DFT results

At the RPBE level, C at a vacancy of Au near Au on Al's site in AuAl2 (Fm-3m) (remark: not checked against measurements) shows a formation energy relative to that of C on Al's site of -1.83 eV.